Simulation summary

At the DD-RSH-CAM level, hafnium substituting for magnesium in rutile magnesium difluoride shows a distance from the Hf atom to its nearest neighbour, F (charge -1) of 1.99 Å, a displacement of the Hf atom from the lattice site (charge -1) of 0.35 Å, a distance from the Hf atom to its nearest neighbour, F (charge -2) of 2.16 Å and a displacement of the Hf atom from the lattice site (charge -2) of 0.45 Å. According to r²SCAN+rVV10, the reaction [C6H17N2Si]* + Mo(MeCp)(CO)2(NO) → [C6H17N2Si]Mo(MeCp)(CO)(NO)* + CO (Mo(MeCp)(CO)2(NO) = dicarbonyl(methylcyclopentadienyl)(nitrosyl)molybdenum) at a full inhibitor layer of bis(dimethylamino)dimethylsilane (bound by SiMe2(NMe2)2 → SiC6H17N2* + ½ H2; 2.0 per nm²) on bare Mo(110) (1.54 nm² cell) (remark: not checked against measurements; the separated products may be too high) has a reaction energy (from the separated reactants to the separated products) of 1.14 eV. At the r2SCAN meta-GGA level, an O atom (bonded to 1 In and 2 Zn; to 2 In and 2 Zn without the defect; 1.74 Å from the defect) at an O vacancy holding two H (charge +2; as one H on metal and a hydroxyl; the missing O was bonded to 2 In and 2 Zn; nearest metals Zn at 1.9 Å, Zn at 2.0 Å, In at 2.3 Å, In at 2.7 Å and Ga at 3.5 Å) in low-density non-crystalline InGaZnO4 (mass density 5.24 g/cm³) (remark: such values missed their lab check; a learned potential made the glass; the sign means little, as η is near 1) shows a quadrupole coupling C_Q of ¹⁷O of -4.00 MHz and a field-gradient asymmetry η of 1. At the HSE06 hybrid DFT level, nickel substituting for aluminum in aluminium antimonide [F-43m] (remark: may be too deep; this method missed its lab check on levels) shows a zero phonon line (hole capture at charge -2) of 1.20 eV. At the PBE0-D3(BJ)//ωB97X-D3(BJ) level, the protonolysis reaction TaCl5 + HN(CH3)2 → Ta(N(CH3)2)Cl4 + HCl in the gas phase (remark: the same calculation in ωB97M-V missed its lab check on transition metals' reaction enthalpies) shows a reaction enthalpy at 298 K of 6.4 kJ/mol. At the HSE06 on r²SCAN geometries level, an In atom (bonded to 5 O and 1 H; to 5 O without the defect; 2.06 Å from the defect) at an O vacancy holding two H (charge 0; as two H on metals; the missing O was bonded to 3 In; nearest metals In at 2.0 Å, In at 2.1 Å, In at 2.3 Å, In at 2.8 Å and In at 3.3 Å) in amorphous In-Zn-O with In:Zn = 5:1 (remark: such values missed their lab check, which had only other elements; a learned potential made the glass) shows a quadrupole coupling C_Q of ¹¹⁵In of 69 MHz. According to a collision-limit estimate on ωB97M(2)//PBE0-D3(BJ), the gas-phase reaction Zr(OH)(OMe)3 → Zr(OH)(OMe)2 + OMe (remark: not checked against measurements) has a log10 of an upper bound on the high-pressure rate constant in s⁻¹ (200 °C) of -32.7, a log10 of an upper bound on the high-pressure rate constant in s⁻¹ (300 °C) of -23.5 and a log10 of an upper bound on the high-pressure rate constant in s⁻¹ (400 °C) of -17.1. According to HSE06 hybrid DFT, Ti,C-codoped wurtzite Al0.75Sc0.25N with 8.33% of the cation sites occupied by Ti and 8.33% of the anion sites by C (zero pressure, one Al32Sc12Ti4C4N44 SQS, single-domain state) (remark: not checked against measurements) has a piezoelectric constant e33 of 2.61 C/m², a piezoelectric constant e31 of -0.69 C/m², a piezoelectric constant e15 of -0.19 C/m² and a piezoelectric constant e31,f of a clamped film of -2.27 C/m². According to transition-state theory on ωB97M-V//r²SCAN+rVV10, WF6 adsorbed on methylated a-SiO2 slab modeling SiOCH, bearing 2.8 Si-CH3 groups and 1.4 OH groups per nm² (1.45 nm² supercell, gas pressure 10 Pa) (remark: not checked against measurements; one patch of a glass that a learned potential made; the slab may have a lower form) has a log10 of the equilibrium fractional coverage by the intact molecule, ignoring reactions (250 °C) of -7.8. According to r²SCAN+rVV10, tBuNH2 adsorbed on bare NiSi(010), in the setting Pnma, whose b is the shortest axis (not dissociated, surface concentration 0.89E14 cm-2) (remark: not checked against measurements; the thin slab distorts; the surface is metastable, as it has a lower form) has an adsorption energy (negative if bound) of -1.83 eV. According to HSE06 on r²SCAN geometries, monoclinic β-Ga2O3 (C2/m) with 4.17% of the Ga atoms replaced by Ge (1.6×10²¹ cm⁻³) (neutral dopant in a periodic supercell, site coordinated by 4 O, undoped r2SCAN lattice parameters, C_s site symmetry, without SOC) (remark: this method missed its lab check; another form is close in energy, and other methods may prefer it) has a calculated change in the band gap (undoped host with as many electrons in jellium) of -0.168 eV, a rise of the absorption edge (undoped host with as many electrons in jellium) of 1.290 eV, an optical effective mass (undoped host with as many electrons in jellium) of 0.450 m_e and a unscreened plasma energy (undoped host with as many electrons in jellium) of 2.20 eV. According to LAK on r²SCAN geometries, As-doped Ge (Fd-3m, 2.0×10²⁰ cm⁻³, 0.463 at.% substitutional As) (neutral dopants arranged periodically, fixed undoped r2SCAN cell, without spin-orbit interaction, E_c evaluated at L) (remark: the same calculation in HSE06 missed its lab check) has a calculated change in the band gap (undoped host with as many electrons in jellium) of -0.003 eV. According to PBEsol on r²SCAN geometries, slip by 1/3[1-100] on the (0001) plane in beryllia [P63mc] (glide-set plane) (remark: not checked against measurements) has a unstable stacking fault energy (relaxed only along the normal) of 1718 mJ/m² and a fault energy after the whole slip (relaxed only along the normal) of 70.1 mJ/m². At the rev-vdW-DF2//r²SCAN+rVV10 level, the reaction SiCl3* → SiCl2* + Cl* (decomposition of an adsorbed fragment; the group's Cl moves to a surface Si atom that is two bonds from its site, and its Si atom bonds to a surface Si atom that is two bonds from its site) at the two atoms of one dimer (Si-SiCl3 and Si-Cl) on otherwise clean Si(001)-2×1 (2.36 nm² cell) (remark: not checked against measurements; a state with two lone dangling bonds may have a lower, spin-polarized form) shows a reaction energy of -0.37 eV. According to transition-state theory on r²SCAN+rVV10, one NO molecule in organosilicate glass (SiCOH) with CH3/Si = 2/3 (Si27C18O45H54 model) (at the bottleneck of one simulation cell, centered 1.74 Å from the nearest atom of the unperturbed glass, shortest guest–host contact O···H 2.51 Å) (remark: not checked against measurements; the glass is a bond-switching model; the search can miss sites where the gas takes an electron or reacts; what the saddle joins is unconfirmed; the top is approximate, as no saddle converged; uncertain by an order of magnitude or more; a real film may be far more permeable) has a log10 of the permeability in mol/(m s Pa) (that cell's, dilute gas, 25 °C) of -13.3, a log10 of the permeability in mol/(m s Pa) (that cell's, dilute gas, 200 °C) of -13.6 and a log10 of the permeability in mol/(m s Pa) (that cell's, dilute gas, 400 °C) of -13.7. According to ωB97M-V//ωB97X-D3(BJ), cleavage of the SbCl2(NH3)–Cl bond in gas-phase SbCl3(NH3) (remark: not checked against measurements) has a bond dissociation energy at 0 K of 3.44 eV.